Relaxed structures from a DFT study of Se on Si's site at the 90° Shockley partial in Si (Fd-3m)

They can include metastable forms and reference structures, such as a clean host or a free molecule. Learned potentials proposed many of the starting structures, and made any amorphous part.

The defect in the dipole's cell (SeSi575, charge +1, net moment 1 μB), relaxed in r2SCAN:
576
Lattice="18.8602 -18.9094 0.0129 21.0645 18.9094 -0.0214 0 0 15.3992" pbc="T T T"
Si 19.644 -16.149 0.027
Si 21.832 -15.349 0.025
Si 15.066 -12.997 0.022
Si 21.737 -12.993 0.017
Si 17.291 -12.206 0.023
Si 23.921 -12.167 0.013
Si 10.55 -9.87 0.023
Si 17.258 -9.839 0.016
Si 23.89 -9.828 0.007
Si 19.484 -9.054 0.012
Si 19.514 -6.693 0.01
Si 28.315 -5.966 0.009
Si 8.259 -5.885 0.014
Si 15.068 -5.896 0.007
Si 21.742 -5.903 0.004
Si 28.323 -3.631 0.007
Si 8.185 -3.512 0.003
Si 15.166 -3.53 0.004
Si 21.846 -3.544 0.003
Si 3.682 -2.758 0.025
Si 17.439 -2.755 0.002
Si 17.737 -0.406 0.01
Si 36.699 -0.431 0.023
Si 1.092 0.399 0.041
Si 20.257 2.75 0.002
Si 34.006 2.714 0.031
Si 7.341 2.789 0.004
Si 13.745 2.895 0.016
Si 29.328 3.429 0.04
Si 22.507 3.544 0.001
Si 36.227 3.546 0.015
Si 15.953 3.607 0.005
Si 29.362 5.827 0.02
Si 16.015 5.942 0.006
Si 22.616 5.902 0.001
Si 31.611 6.635 0.009
Si 18.224 6.714 0.001
Si 24.86 6.677 0.004
Si 24.892 9.044 0.004
Si 18.245 9.062 0.003
Si 13.845 9.823 0.019
Si 20.455 9.849 -0.002
Si 27.127 9.826 0.016
Si 13.818 12.157 0.045
Si 20.423 12.204 -0.002
Si 27.103 12.202 0.005
Si 16.008 12.948 -0.006
Si 22.632 12.993 -0.002
Si 22.539 15.351 -0.001
Si 18.111 16.123 0.002
Si 30.535 -2.931 0.101
Si 3.355 -0.399 0.088
Si 7.632 0.427 0.076
Si 13.348 0.613 0.263
Si 30.923 -0.672 0.478
Si 11.136 0.616 1.257
Se 33.182 -0.569 1.654
Si 11.719 -3.425 1.808
Si 10.579 2.868 1.761
Si 18.426 -12.984 1.945
Si 25.025 -12.96 1.924
Si 13.9 -12.255 1.948
Si 20.633 -12.196 1.94
Si 13.892 -9.862 1.935
Si 20.596 -9.841 1.934
Si 27.184 -9.82 1.904
Si 16.132 -9.062 1.943
Si 29.404 -9.098 1.921
Si 9.431 -9.044 1.947
Si 22.803 -9.043 1.933
Si 29.39 -6.777 1.925
Si 16.164 -6.686 1.942
Si 22.828 -6.693 1.929
Si 9.435 -6.639 1.934
Si 18.411 -5.907 1.937
Si 25.043 -5.913 1.92
Si 11.686 -5.824 1.872
Si 25.129 -3.561 1.92
Si 18.514 -3.543 1.938
Si 33.7 -2.938 1.9
Si 20.765 -2.751 1.925
Si 27.347 -2.794 1.945
Si 14.055 -2.701 1.908
Si 21.043 -0.399 1.907
Si 27.605 -0.437 1.864
Si 23.316 0.39 1.854
Si 37.733 0.418 1.937
Si 23.618 2.739 1.913
Si 4.078 2.76 1.94
Si 16.966 2.757 1.934
Si 19.191 3.549 1.929
Si 25.912 3.488 1.909
Si 6.229 3.607 1.908
Si 12.712 3.73 1.92
Si 32.727 5.793 1.934
Si 19.295 5.905 1.926
Si 25.987 5.865 1.918
Si 12.734 6.038 1.928
Si 14.948 6.741 1.931
Si 21.52 6.698 1.925
Si 8.343 6.766 1.861
Si 28.267 9.027 1.939
Si 14.951 9.069 1.94
Si 21.555 9.057 1.926
Si 23.78 9.845 1.926
Si 17.149 9.854 1.927
Si 17.116 12.2 1.926
Si 23.756 12.21 1.927
Si 19.312 12.986 1.926
Si 25.979 13.007 1.93
Si 19.22 15.335 1.927
Si 21.404 16.144 1.923
Si 21.098 18.503 1.935
Si 16.332 -16.136 1.954
Si 18.534 -15.34 1.954
Si 31.587 -6.011 2.006
Si 4.835 -3.536 1.954
Si 7.058 -2.707 1.96
Si 14.528 -0.373 2.008
Si 4.484 0.414 2.009
Si 16.745 0.403 1.958
Si 30.387 2.634 2.018
Si 32.737 3.368 1.957
Si 28.249 6.626 1.958
Si 31.515 -3.678 2.071
Si 6.796 -0.34 2.112
Si 29.813 0.325 2.289
Si 11.233 -0.342 3.464
Si 9.47 3.683 3.696
Si 26.087 -9.072 3.836
Si 26.086 -6.746 3.845
Si 12.791 -6.632 3.827
Si 28.301 -6.046 3.848
Si 21.843 -3.549 3.847
Si 24.069 -2.76 3.841
Si 10.658 -2.649 3.756
Si 24.293 -0.407 3.813
Si 26.512 0.368 3.761
Si 13.685 2.783 3.826
Si 22.521 3.541 3.839
Si 22.627 5.904 3.844
Si 9.451 6.008 3.763
Si 18.205 6.693 3.849
Si 24.874 6.682 3.84
Si 11.643 6.775 3.849
Si 18.235 9.044 3.847
Si 24.91 9.058 3.845
Si 27.146 12.25 3.849
Si 16.009 12.991 3.844
Si 22.622 12.985 3.85
Si 22.523 15.341 3.849
Si 19.652 -16.144 3.881
Si 21.837 -15.341 3.877
Si 15.077 -12.997 3.868
Si 21.736 -12.991 3.866
Si 17.299 -12.205 3.869
Si 23.927 -12.195 3.859
Si 10.548 -9.873 3.866
Si 23.887 -9.852 3.854
Si 17.265 -9.842 3.863
Si 19.489 -9.057 3.86
Si 12.775 -9.032 3.851
Si 19.519 -6.698 3.856
Si 15.052 -5.87 3.865
Si 21.742 -5.904 3.853
Si 8.322 -5.805 3.867
Si 28.317 -3.74 3.854
Si 34.813 -3.553 3.878
Si 15.125 -3.492 3.869
Si 8.311 -3.39 3.858
Si 3.658 -2.766 3.87
Si 17.418 -2.742 3.864
Si 3.341 -0.405 3.879
Si 17.721 -0.392 3.918
Si 36.711 -0.408 3.862
Si 1.111 0.407 3.863
Si 13.43 0.426 3.9
Si 19.992 0.398 3.865
Si 34.506 0.413 3.926
Si 26.984 2.695 3.868
Si 34.021 2.721 3.863
Si 20.27 2.75 3.85
Si 7.296 2.892 3.86
Si 36.237 3.55 3.854
Si 15.901 3.555 3.854
Si 29.357 5.815 3.91
Si 15.992 5.908 3.855
Si 31.608 6.63 3.861
Si 11.638 9.095 3.854
Si 13.855 9.825 3.869
Si 20.445 9.838 3.851
Si 27.149 9.858 3.855
Si 13.838 12.152 3.9
Si 20.415 12.193 3.852
Si 18.129 16.146 3.853
Si 30.449 -2.873 4.026
Si 29.324 3.412 3.969
Si 7.705 0.602 4.128
Si 29.914 -0.622 4.511
Si 9.908 0.607 5.128
Si 27.695 -0.615 5.505
Si 10.446 2.851 5.629
Si 11.708 -3.435 5.741
Si 8.357 6.747 5.713
Si 16.319 -16.145 5.807
Si 18.523 -15.348 5.807
Si 18.421 -12.991 5.798
Si 25.023 -12.945 5.797
Si 13.944 -12.203 5.791
Si 20.628 -12.203 5.793
Si 13.915 -9.828 5.775
Si 20.588 -9.848 5.788
Si 27.192 -9.83 5.757
Si 22.795 -9.058 5.779
Si 29.398 -9.067 5.789
Si 9.428 -9.049 5.792
Si 16.151 -9.046 5.785
Si 16.178 -6.679 5.779
Si 22.813 -6.712 5.778
Si 29.393 -6.745 5.795
Si 9.433 -6.648 5.789
Si 31.598 -6.002 5.837
Si 18.423 -5.904 5.78
Si 25.024 -5.943 5.77
Si 11.679 -5.832 5.766
Si 4.82 -3.553 5.787
Si 25.083 -3.608 5.77
Si 18.528 -3.545 5.777
Si 27.292 -2.896 5.758
Si 33.701 -2.787 5.798
Si 7.028 -2.71 5.775
Si 14.016 -2.695 5.818
Si 20.777 -2.749 5.774
Si 21.059 -0.4 5.783
Si 33.437 -0.429 5.772
Si 4.321 0.408 5.833
Si 16.587 0.408 5.842
Si 23.298 0.404 5.76
Si 37.779 0.416 5.779
Si 4.082 2.772 5.79
Si 16.953 2.751 5.78
Si 23.597 2.753 5.773
Si 19.187 3.542 5.772
Si 25.872 3.527 5.773
Si 32.863 3.515 5.803
Si 6.238 3.629 5.804
Si 12.659 3.584 5.753
Si 12.703 5.93 5.759
Si 19.293 5.902 5.772
Si 25.971 5.892 5.775
Si 32.786 5.887 5.784
Si 14.914 6.699 5.778
Si 21.522 6.689 5.77
Si 28.228 6.66 5.805
Si 14.935 9.04 5.791
Si 21.555 9.049 5.773
Si 28.258 9.047 5.786
Si 17.138 9.832 5.766
Si 23.78 9.833 5.772
Si 17.115 12.18 5.762
Si 23.751 12.197 5.772
Si 19.309 12.985 5.776
Si 25.972 12.992 5.773
Si 19.223 15.339 5.782
Si 21.412 16.146 5.778
Si 21.158 18.513 5.787
Si 31.578 -3.681 5.89
Si 6.529 -0.375 5.888
Si 14.265 -0.334 5.946
Si 30.639 2.683 5.881
Si 31.241 0.378 6.151
Si 9.813 -0.374 7.313
Si 26.764 0.333 7.517
Si 10.407 -2.682 7.599
Si 24.443 -0.41 7.626
Si 9.465 3.674 7.588
Si 9.441 5.996 7.64
Si 19.652 -16.146 7.733
Si 21.838 -15.345 7.728
Si 15.075 -12.991 7.723
Si 21.742 -12.988 7.718
Si 17.296 -12.199 7.723
Si 23.926 -12.16 7.714
Si 10.548 -9.862 7.721
Si 17.262 -9.834 7.716
Si 23.898 -9.819 7.707
Si 12.784 -9.051 7.702
Si 19.487 -9.05 7.712
Si 26.105 -9.04 7.682
Si 12.813 -6.666 7.677
Si 19.516 -6.69 7.71
Si 26.123 -6.7 7.694
Si 8.259 -5.885 7.713
Si 15.068 -5.895 7.706
Si 21.743 -5.901 7.704
Si 28.335 -5.934 7.714
Si 28.378 -3.589 7.718
Si 34.812 -3.634 7.689
Si 8.185 -3.512 7.703
Si 15.165 -3.529 7.704
Si 21.846 -3.542 7.702
Si 3.683 -2.759 7.728
Si 17.438 -2.754 7.701
Si 24.08 -2.752 7.691
Si 17.737 -0.405 7.709
Si 36.735 -0.411 7.69
Si 19.975 0.401 7.688
Si 34.525 0.375 7.658
Si 27.022 2.693 7.658
Si 34.022 2.709 7.729
Si 7.34 2.789 7.705
Si 20.257 2.751 7.701
Si 13.744 2.895 7.714
Si 29.33 3.435 7.736
Si 22.507 3.545 7.699
Si 15.953 3.607 7.702
Si 36.231 3.554 7.718
Si 29.361 5.831 7.717
Si 16.015 5.943 7.703
Si 22.615 5.903 7.7
Si 31.608 6.647 7.705
Si 11.645 6.738 7.679
Si 18.223 6.718 7.696
Si 24.86 6.677 7.703
Si 24.892 9.044 7.703
Si 11.641 9.059 7.685
Si 18.244 9.067 7.697
Si 13.847 9.822 7.718
Si 20.455 9.848 7.698
Si 27.127 9.826 7.713
Si 13.825 12.154 7.748
Si 20.423 12.202 7.701
Si 27.102 12.202 7.703
Si 16.018 12.942 7.688
Si 22.632 12.992 7.7
Si 22.54 15.35 7.703
Si 18.108 16.134 7.699
Si 30.59 -2.854 7.843
Si 3.371 -0.398 7.803
Si 1.118 0.404 7.768
Si 7.629 0.426 7.779
Si 13.349 0.613 7.961
Si 31.134 -0.61 8.337
Si 11.136 0.615 8.955
Si 33.323 -0.607 9.387
Si 11.719 -3.424 9.508
Si 10.579 2.866 9.46
Si 18.424 -12.987 9.645
Si 25.024 -12.961 9.624
Si 13.897 -12.253 9.644
Si 20.631 -12.197 9.64
Si 13.892 -9.86 9.634
Si 20.596 -9.841 9.634
Si 27.183 -9.823 9.603
Si 16.131 -9.061 9.642
Si 29.401 -9.102 9.619
Si 9.43 -9.042 9.647
Si 22.803 -9.043 9.633
Si 29.394 -6.783 9.622
Si 16.164 -6.685 9.642
Si 22.829 -6.693 9.628
Si 9.434 -6.637 9.634
Si 18.41 -5.906 9.636
Si 25.043 -5.911 9.618
Si 11.686 -5.824 9.572
Si 25.131 -3.559 9.617
Si 18.513 -3.542 9.637
Si 33.74 -2.896 9.625
Si 27.346 -2.787 9.641
Si 14.056 -2.7 9.608
Si 20.763 -2.75 9.623
Si 21.041 -0.398 9.606
Si 27.593 -0.429 9.56
Si 23.313 0.391 9.553
Si 37.714 0.404 9.642
Si 23.617 2.74 9.612
Si 4.08 2.759 9.643
Si 16.966 2.758 9.633
Si 32.73 3.389 9.635
Si 25.91 3.49 9.606
Si 6.23 3.607 9.61
Si 19.191 3.552 9.628
Si 12.713 3.729 9.619
Si 32.72 5.804 9.626
Si 19.294 5.909 9.624
Si 25.986 5.867 9.617
Si 12.735 6.035 9.627
Si 14.949 6.736 9.629
Si 21.52 6.698 9.625
Si 8.342 6.764 9.561
Si 28.265 9.03 9.637
Si 14.953 9.063 9.637
Si 21.554 9.057 9.626
Si 17.151 9.848 9.626
Si 23.779 9.844 9.626
Si 17.117 12.19 9.625
Si 23.755 12.209 9.628
Si 19.309 12.987 9.626
Si 25.979 13.005 9.631
Si 19.213 15.337 9.623
Si 21.398 16.142 9.624
Si 21.085 18.501 9.645
Si 16.328 -16.145 9.654
Si 18.529 -15.343 9.655
Si 31.587 -6.02 9.708
Si 4.835 -3.538 9.656
Si 7.058 -2.708 9.662
Si 14.529 -0.372 9.708
Si 4.487 0.413 9.723
Si 16.746 0.404 9.657
Si 30.38 2.649 9.72
Si 28.247 6.631 9.655
Si 31.571 -3.698 9.768
Si 6.798 -0.342 9.819
Si 29.788 0.344 9.974
Si 11.235 -0.342 11.163
Si 34.25 0.341 11.388
Si 9.47 3.68 11.396
Si 26.084 -9.075 11.534
Si 26.083 -6.748 11.542
Si 12.791 -6.631 11.527
Si 28.298 -6.05 11.541
Si 28.317 -3.744 11.544
Si 21.838 -3.55 11.544
Si 24.063 -2.76 11.535
Si 10.659 -2.649 11.456
Si 24.286 -0.406 11.513
Si 36.559 -0.42 11.506
Si 26.503 0.369 11.458
Si 33.985 2.707 11.533
Si 13.685 2.783 11.526
Si 20.269 2.752 11.55
Si 22.521 3.541 11.539
Si 36.21 3.533 11.544
Si 22.627 5.904 11.544
Si 9.449 6.004 11.462
Si 24.874 6.682 11.541
Si 11.642 6.768 11.548
Si 24.909 9.058 11.545
Si 22.519 15.341 11.549
Si 18.103 16.144 11.544
Si 19.647 -16.147 11.58
Si 21.833 -15.344 11.577
Si 15.064 -13.01 11.564
Si 21.732 -12.994 11.566
Si 17.288 -12.214 11.566
Si 23.925 -12.197 11.558
Si 10.547 -9.871 11.567
Si 23.885 -9.855 11.554
Si 17.26 -9.849 11.562
Si 19.485 -9.061 11.558
Si 12.775 -9.031 11.55
Si 19.516 -6.701 11.555
Si 15.052 -5.869 11.565
Si 21.739 -5.906 11.551
Si 8.322 -5.806 11.568
Si 34.813 -3.615 11.57
Si 15.125 -3.492 11.569
Si 8.311 -3.391 11.559
Si 3.655 -2.768 11.572
Si 17.418 -2.741 11.564
Si 3.328 -0.408 11.587
Si 17.721 -0.391 11.618
Si 1.089 0.402 11.573
Si 13.431 0.425 11.6
Si 19.992 0.4 11.566
Si 26.977 2.697 11.568
Si 7.298 2.89 11.56
Si 15.902 3.555 11.554
Si 29.352 5.826 11.61
Si 15.992 5.907 11.555
Si 31.606 6.633 11.559
Si 18.206 6.693 11.551
Si 18.234 9.044 11.55
Si 11.635 9.087 11.551
Si 13.854 9.807 11.569
Si 20.444 9.838 11.552
Si 27.149 9.857 11.556
Si 13.838 12.127 11.593
Si 20.412 12.194 11.551
Si 27.147 12.249 11.55
Si 16.013 12.953 11.557
Si 22.619 12.984 11.551
Si 30.451 -2.882 11.692
Si 29.311 3.429 11.661
Si 7.71 0.601 11.83
Si 29.881 -0.632 12.159
Si 9.912 0.607 12.828
Si 27.686 -0.623 13.2
Si 10.448 2.851 13.329
Si 11.709 -3.435 13.441
Si 27.278 -2.905 13.442
Si 33.374 -0.448 13.401
Si 37.659 0.393 13.444
Si 8.355 6.743 13.412
Si 16.297 -16.153 13.497
Si 18.508 -15.358 13.502
Si 18.41 -12.999 13.495
Si 25.021 -12.948 13.496
Si 13.939 -12.207 13.488
Si 20.62 -12.21 13.492
Si 20.582 -9.855 13.486
Si 13.913 -9.831 13.474
Si 27.188 -9.835 13.454
Si 9.429 -9.052 13.494
Si 22.79 -9.064 13.478
Si 29.394 -9.076 13.486
Si 16.148 -9.049 13.484
Si 29.384 -6.756 13.488
Si 16.178 -6.681 13.479
Si 22.807 -6.717 13.477
Si 9.434 -6.649 13.49
Si 31.592 -6.024 13.522
Si 18.422 -5.905 13.479
Si 25.017 -5.949 13.466
Si 11.68 -5.833 13.466
Si 4.82 -3.554 13.486
Si 25.071 -3.613 13.463
Si 18.528 -3.546 13.476
Si 20.777 -2.75 13.473
Si 33.682 -2.803 13.465
Si 7.028 -2.711 13.475
Si 14.016 -2.695 13.518
Si 21.059 -0.4 13.484
Si 4.323 0.407 13.53
Si 16.587 0.409 13.542
Si 23.298 0.404 13.462
Si 4.081 2.77 13.488
Si 16.953 2.751 13.481
Si 23.596 2.753 13.475
Si 19.188 3.542 13.473
Si 25.87 3.527 13.474
Si 32.851 3.504 13.488
Si 6.238 3.627 13.503
Si 12.66 3.584 13.453
Si 12.703 5.929 13.459
Si 19.293 5.901 13.474
Si 25.971 5.892 13.477
Si 32.783 5.88 13.481
Si 14.915 6.696 13.481
Si 21.522 6.688 13.471
Si 28.227 6.662 13.508
Si 14.934 9.035 13.493
Si 21.554 9.049 13.473
Si 28.258 9.048 13.488
Si 17.139 9.823 13.477
Si 23.78 9.832 13.472
Si 17.115 12.168 13.473
Si 23.751 12.197 13.471
Si 19.303 12.986 13.475
Si 25.972 12.991 13.473
Si 19.215 15.343 13.468
Si 21.402 16.146 13.476
Si 21.082 18.507 13.473
Si 31.563 -3.706 13.557
Si 6.53 -0.376 13.587
Si 14.265 -0.333 13.646
Si 30.619 2.695 13.569
Si 31.189 0.382 13.781
Si 9.816 -0.374 15.012
Si 26.771 0.328 15.219
Si 10.408 -2.682 15.299
Si 24.447 -0.413 15.328
Si 34.49 0.377 15.267
Si 9.466 3.675 15.288
Si 9.441 5.997 15.34
Si 12.784 -9.054 15.402
Si 26.096 -9.053 15.38
Si 12.813 -6.668 15.377
Si 26.105 -6.718 15.392
Si 34.806 -3.615 15.36
Si 24.08 -2.755 15.39
Si 19.975 0.4 15.389
Si 27.02 2.689 15.359
Si 11.645 6.738 15.379
Si 11.64 9.061 15.384
